DD-RSH-CAM predicts that a Si atom occupying a Te lattice site in alpha-arsenic(III) telluride (Wyckoff position 4i, 3-fold coordinated by As, average bond length 2.82 Å) (remark: a lower state may be missing; spin-orbit coupling matters here, and is left out; this method missed its lab check) has an ε(2−/0) − E_v of 0.17 eV and an E_c − ε(2−/0) of 0.44 eV.
ωB97M-V//ωB97X-D3(BJ) predicts that the ligand-exchange pathway from B(CH3)3 + Zn(C2H5)2 to B(CH2CH3)(CH3)2 + Zn(C2H5)(CH3) in the gas phase (remark: not checked against measurements) has a 298 K enthalpy of the transition structure for elementary step 1 of 2 on the singlet PES relative to infinitely separated reactants of 15.1 kJ mol⁻¹.
DD-PBE0 on HSE06 geometries predicts that a Fe atom occupying a Ga lattice site in wurtzite gallium(III) nitride [P63mc] (charge -1, spin 2, about Cs symmetry, nucleus: Ga with 4 N at 1.92 to 1.96 Å, 3.15 Å from the atom with the most spin) (remark: the isotropic part lacks core polarization) has a Fermi contact term for ⁶⁹Ga of 10.6 MHz and an axial hyperfine coupling constant b of ⁶⁹Ga (with A∥ = a + 2b) of 0.76 MHz.
r2SCAN+rVV10 gives the SF6/α-Al2O3(0001) adsorption system, fluorinated surface with 15.3 bridging fluorine atoms/nm² (undissociated, 0.73 molecules/nm²) a net atoms-in-molecules (Bader) charge on the adsorbate of 0.00 e and an adsorbate-induced shift of the vacuum level of -0.01 eV.
rev-vdW-DF2 gives Rh(C2H4)2(acac) adsorbed on Rh(111) precovered with 15.9 Si per nm² (1.57 nm² cell, acac: acetylacetonate) a net QTAIM charge on the adsorbate of 0.02 e, a work function shift upon adsorption of -0.48 eV and a highest harmonic vibrational frequency of the adsorbate of 3113 cm⁻¹.
HSE06 on r2SCAN geometries gives an O atom (bonded to 1 Ga and 3 Zn; 3.48 Å from the defect) at interstitial H (charge +1; as a hydroxyl; nearest metals Ga at 2.3 Å, Zn at 2.4 Å, Zn at 2.5 Å, Ga at 2.6 Å and Zn at 3.2 Å) in non-crystalline InGaZnO4 formed by cooling at 3 kelvin per picosecond (remark: such values missed their lab check; a learned potential made the glass; the sign means little, as η is near 1) a ¹⁷O quadrupolar coupling constant C_Q of 1.53 MHz.
DFT-r2SCAN gives a La atom occupying a Hf lattice site complexed with an interstitial H atom in monoclinic hafnium dioxide [P21/c] (μ_tot(q = +1) = 1 μB, μ_tot(q = 0) = 0 μB, q = 0 in a metastable atomic configuration) (remark: one charge would lose its carrier to a band; such values missed their lab check) a 1D effective phonon energy ħΩ, charge +1, +1/0 CCD of 20 meV, an E_rel (q = 0, from the q = +1 geometry) of 1.18 eV, a dimensionless Huang–Rhys coupling constant S for the defect relaxing in charge state 0 from its charge +1 geometry of 37, a 1D effective phonon energy ħΩ, charge 0, +1/0 CCD of 27 meV and a spectral width of the emission at T = 0 K (e⁻ capture, initial q = +1) of 0.56 eV.
transition-state theory on ωB97M-V//r2SCAN+rVV10 gives the reaction BuNH2 → C4H10N* + H* (by N-H scission, opening one of the surface's Si-O bonds; BuNH2 = butylamine) on amorphous SiO2 with 4.1 OH/nm² (1.45 nm² periodic slab, gas held at 10 Pa) (remark: r2SCAN+rVV10 missed its lab check on sticking probabilities; one patch of a glass that a learned potential made; the slab has a lower form; with estimated vibrations) a log10 of the rate constant from the adsorbed state in s⁻¹ at 250 °C of -2.0.
rev-vdW-DF2 gives *Ru(CH2CHCHCH2) → *Ru + *CH2CHCHCH2 on Ru(10-11) a Ru-C bond length in the transition state (breaking bond) of 2.24 Å, a magnitude of the TS imaginary frequency with the slab atoms held fixed of 192 cm⁻¹, a net QTAIM charge on the adsorbate in the transition state of -0.40 e and a ZPE correction to E_a,fwd of -0.06 eV.
HSE06 on r2SCAN geometries predicts that the intrinsic stacking fault on (111) in Si [Fd-3m] (under 2% tensile biaxial strain in the plane) (remark: not checked against measurements) has a fault energy per unit area of 77.0 mJ/m².
DFT-r2SCAN predicts that a Ga atom (neighbours O at 1.81, 1.83 and 1.92 Å; H at 1.58 Å; nearest metal Zn at 2.78 Å; 1.58 Å from the defect) at an O vacancy holding two H (charge +2; as one H on metal and a hydroxyl; the missing O was bonded to 1 In, 2 Ga and 1 Zn; nearest metals Ga at 1.7 Å, Ga at 2.2 Å, In at 2.4 Å, Zn at 2.5 Å and Zn at 3.6 Å) in amorphous indium gallium zinc oxide with an atomic ratio of In:Ga:Zn = 1:2:1 (remark: such values missed their lab check; a learned potential made the glass) has a nuclear quadrupole coupling constant C_Q of ⁷¹Ga of 23.2 MHz and a η (EFG) of 0.45.
harmonic transition-state theory on rev-vdW-DF2 gives CHOH(ads) → HCO(ads) + H(ads) on Si-terminated C54-phase TiSi2(111) (remark: this method missed its lab check on barriers) a log10 k_f(200 °C) in s⁻¹ of 9.2, a log10 k_f(300 °C) in s⁻¹ of 9.9, a log10 k_f(400 °C) in s⁻¹ of 10.4 and a log10 of the reverse rate coefficient in s⁻¹ per surface site at 300 °C, for unit coverages of the reacting species of 2.4.
r2SCAN+rVV10//rev-vdW-DF2 gives the reaction Ir(Me-amd)(CO)2* → Ir(Me-amd)(CO)* + CO* on Si-terminated IrSi(011) (axes b < a < c) (Me-amd: N,N'-dimethylacetamidinate) (remark: this method puts whole depositions too far uphill) a reaction energy relative to isolated adsorbed species, without coadsorbate interactions of -0.26 eV.
scalar-relativistic Hartree-Fock predicts that an isolated Rb⁰–Lu⁰ atom pair (lowest state identified, spin-unrestricted SCF) (remark: unlike r2SCAN's) has a N_α − N_β at R = 1.3 Å of 2, a N_α − N_β at R = 1.4 Å of 2 and a N_α − N_β at R = 1.5 Å of 2.
r2SCAN ΔSCF on HSE06 geometries gives an added F atom (bonded to 1 Si at 1.61 Å; 0.7 Å into the amorphous SiO2 from the interface) at a Si dangling bond (backed by three Si) with added F (charge 0; 0.1 Å into the Si from the interface) in a stack of model 3 of the SiO2/Si(001) interface (remark: atoms' shifts narrowly missed their lab check; one small model of the interface) a F 1s core-electron binding energy (CEBE) from the Si VBM, anchored to one measured line of 685.34 eV.
DFT-r2SCAN predicts that an In atom (bonded to 6 O; 3.43 Å from the defect) at interstitial H (charge +1; as a hydroxyl; nearest metals Ga at 2.4 Å, In at 2.4 Å, In at 2.7 Å, Zn at 2.8 Å and Zn at 3.0 Å) in amorphous indium gallium zinc oxide with an atomic ratio of In:Ga:Zn = 2:1:2 (remark: such values missed their lab check, which had only other elements; a learned potential made the glass) has a C_Q(¹¹⁵In) of 216 MHz and a η (EFG) of 0.59.
DFT (LDA) gives wurtzite GaN with Lu on 33.3% of the cation sites ((0001) film at -3% biaxial strain, one quasi-random Ga32Lu16N48 cell) (remark: not checked against measurements) an open-circuit longitudinal sound velocity along the c axis of 6.03 km/s.
transition-state theory on optB88-vdW//r2SCAN+rVV10 predicts that MoO2Cl2 adsorbed on a full inhibitor layer of benzotriazole (bound by benzotriazole → C6H5N3*; 2.0 per nm²), less one molecule per cell, on bare Mo(110) (1.54 nm² cell, gas at 10 Pa) (remark: not checked against measurements; with estimated vibrations) has a log10(equilibrium coverage) of the molecularly adsorbed species at 400 °C, as a fraction of sites and with reactions neglected of 0.0.
ωB97X-D3(BJ) predicts that an intermediate of the gas-phase ligand exchange BCl3 + AlH3 → BHCl2 + AlH2Cl (singlet, with both the old and the new bonds) has a distance between the B and Cl atoms whose bond is broken in the reaction of 2.02 Å, a Mayer bond order of the B–Cl bond broken in the reaction of 0.67, a distance between the Al and H atoms whose bond is broken in the reaction of 1.79 Å, a Mayer bond order of the Al–H bond broken in the reaction of 0.35, a separation of the boron and hydrogen atoms between which the reaction forms a bond of 1.27 Å and a Mayer bond order (MBO) of the B–H bond created during the reaction of 0.60.
HSE06-D3(BJ)//r2SCAN+rVV10 predicts that the reaction [C4H10O3P]H* + MoCl5 → [C4H10O3P]MoCl4* + HCl at a full inhibitor layer of butylphosphonic acid (bound by BuPO3H2 + OH* → PC4H10O3* + H2O; 4.5 per nm²), less one molecule per cell, on hydroxylated m-ZrO2(-111), bridging OH coverage 4.5 nm⁻² (in-plane cell area 1.33 nm²) (remark: not checked against measurements; a chelated product may be lower; the reference layer relaxed to a lower form; the separated products may be too high) has a reaction energy between isolated reactants and isolated products of -0.19 eV.
HSE06 on r2SCAN+rVV10 geometries gives an unsupported 6-cation-layer Hf0.5Zr0.5O2 (110) slab cleaved from the tetragonal P42/nmc phase (Miller indices referred to a 3.6 × 3.6 × 5.2 Å cell, alternating Hf and Zr planes, 2 HCl adsorbed per 26 Å² cell on each surface) (remark: not checked against measurements; it may have no barrier to the lower form; only metastable) a surface energy σ (mean of both faces, relative to the crystal and free HCl at 0 K) of 0.09 J m⁻², an excess energy over the bulk monoclinic (P21/c) polymorph and free HCl molecules at 0 K of 148.0 meV per cation and an energy of adsorption on the initially bare film, per HCl (negative when energetically favoured) of -1.413 eV.
harmonic transition-state theory on r2SCAN+rVV10//rev-vdW-DF2 predicts that the reaction NbH(Cp)* → NbH* + (Cp)* on Si-terminated NbSi2(10-12) (remark: the same calculation in rev-vdW-DF2 missed its lab check on barriers; the surface itself rearranges; no saddle, and the path may rise further) has a log10 of the reverse rate coefficient in s⁻¹ per surface site at 300 °C, for unit coverages of the reacting species of 8.4.
DFT-HSE06 gives Ti on Si's site next to a vacancy of C in 4H-SiC [P63mc] (on the hexagonal site of C and the quasi-cubic site of Si, net spin 1 μB at charge +1 and 0 μB at charge 0) (remark: the spin is unsure; such values missed their lab check) an E_rel (q = +1, from the q = 0 geometry) of 0.46 eV, a dimensionless Huang–Rhys coupling constant S for the defect relaxing in charge state +1 from its charge 0 geometry of 9.6, a 1D effective phonon energy ħΩ, charge +1, +1/0 CCD of 42 meV, an E_rel (q = 0, from the q = +1 geometry) of 0.46 eV, a dimensionless Huang–Rhys coupling constant S for the defect relaxing in charge state 0 from its charge +1 geometry of 9.0 and a 1D effective phonon energy ħΩ, charge 0, +1/0 CCD of 44 meV.
r2SCAN+rVV10//rev-vdW-DF2 gives molecularly adsorbed 1,3-cyclohexadiene on Ir (111) (1.61 nm² cell, chd: 1,3-cyclohexadiene) (remark: not checked against measurements; a forced packing, past saturation) an average binding energy per adsorbate at 3.1 per nm², with negative meaning bound of -2.05 eV and an average binding energy per adsorbate at 5.0 per nm², with negative meaning bound of -0.68 eV.
scalar-relativistic r2SCAN predicts that an isolated Ta⁰–W⁰ atom pair (lowest-energy state found, zero impact parameter, as a function of c.m. collision energy) (remark: not checked against measurements; lacks spin-orbit coupling, which matters here) has a r_min at 1 eV of 1.718 Å, a r_min at 3 eV of 1.667 Å, a r_min at 10 eV of 1.552 Å, a r_min at 30 eV of 1.395 Å and a r_min at 100 eV of 1.181 Å.
transition-state theory on HSE06-D3(BJ)//r2SCAN+rVV10 gives the reaction N-H* + Hf(NEtMe)4 → N-Hf(NEtMe)3* + HNEtMe (Hf(NEtMe)4 = tetrakis(ethylmethylamido)hafnium) on a-Si3N4 slab terminated by NH2 (4.3 nm⁻²) and NH (4.3 nm⁻²) (2.33 nm² periodic slab, gas held at 10 Pa) (remark: r2SCAN+rVV10 missed its lab check on sticking probabilities; its edge-sharing tetrahedra may be unusually reactive; one patch of a glass that a learned potential made; the slab has a lower form) an activation energy of the reaction from the adsorbed state, from the local Arrhenius slope at 250 °C of 0.38 eV, a log10 of the rate constant from the adsorbed state in s⁻¹ at 250 °C of 8.9, a log10 of the backward rate constant (s⁻¹) at 250 °C of 9.2 and a base-10 logarithm of the reactive sticking coefficient, 250 °C of -0.6.
PW6B95-D3(BJ)//ωB97X-D3(BJ) predicts that the gas-phase reaction Si(OCH3)3(CH2CH2CH3) + Si(OH)3(Si(OH)3) → Si(OCH3)2(Si(OH)3)(CH2CH2CH3) + Si(OH)3(OCH3) (second reactant: a molecular model of an oxygen vacancy, which is an Si-Si bond; surface modeled: silica) (remark: not checked against measurements) has an enthalpic barrier at 298 K from infinitely separated reactants along the singlet reaction path of 109.0 kJ mol⁻¹.
r2SCAN+rVV10 on r2SCAN geometries predicts that ruthenium interstitial in amorphous Zn2SiO4 (defect charge -1, E_F at mid-gap, mean over cells (lowest-energy site in each)) (remark: not checked against measurements; a learned potential made the glass; charge or spin leaves the guest in some cells) has a solution energy with bulk ruthenium as the reference state of 4.62 eV and an insertion energy relative to an isolated Ru atom of -2.05 eV.
PBE0-D3(BJ)/SMD//B3LYP-D4 gives the aqueous cleavage of the Ga-Sb bond of GaCl2(H2O)-SbH2 (a cluster model of GaSb) by HBr (3 further explicit waters, etchant at 1 mol/L, its parts already together, a path on which the metal first binds the new group) (remark: this method missed its lab check; the change with temperature is unreliable; the metal has fewer neighbors than in many solids, so may react far more easily than its film; the metal may hold too few waters; ωB97M-V's barriers on metals are below measured ones) a log10 of the reaction rate per bond in 1/s from the Eyring equation at 80 °C with the preassociated etchant complex at 1 M of 2.2.
DFT-HSE06 predicts that complex of one oxygen vacancy and 2 fluorine atoms near the a-HfO2/a-InGa3Zn2O8 interface (depth in a-HfO2 = 2.0 Å, relative to interface 1) (remark: one site in one model) has an integrated spin density in charge state +1 of 1 μ_B and a largest local magnetic moment by Hirshfeld analysis, on O, charge state +1 of 0.49 μ_B.
PBE0-D3(BJ)/SMD//B3LYP-D4 predicts that the rupture of the silicon–silicon bond in a Si(SiH3)(OH)2-SiH3 cluster representing silicon by HO2⁻ in aqueous medium without loss of the oxygen–oxygen bond (3 additional explicit water molecules, 1 M etchant, associative mechanism) (remark: this method missed its lab check) has a free energy of the pre-reaction complex with respect to the isolated reactants at 25 °C of -18.9 kJ mol⁻¹, a first transition-state free energy referenced to the reactants at infinite separation (silicon–oxygen bond formation, 25 °C) of 18.8 kJ mol⁻¹, a G_rel of the intermediate (adduct, 25 °C, separated reactants as reference) of -2.1 kJ mol⁻¹, a free energy of the second transition state (Si–Si bond breaking with hydrogen transfer) with respect to the isolated reactants at 25 °C of 20.7 kJ mol⁻¹ and a ΔG of the product complex vs. separated reactants (25 °C) of -89.7 kJ mol⁻¹.
transition-state theory on HSE06-D3(BJ)//r2SCAN+rVV10 gives the reaction N-AlMeCl* + NH3 → N-AlCl(NH2)* + CH4 (co-reactant's ligand exchange; following N-H* + AlMe2Cl → N-AlMeCl* + CH4; the grafted Al is bonded to one N and one NH2 of the surface) on AlN(10-10), with one NH2 on each top Al and one H on each top N (0.93 nm² cell) (remark: r2SCAN+rVV10 missed its lab check on barriers) a log10(k/s⁻¹) from the adsorbed state at 300 °C of -0.4 and a log10(k/s⁻¹) from the adsorbed state at 400 °C of 1.6.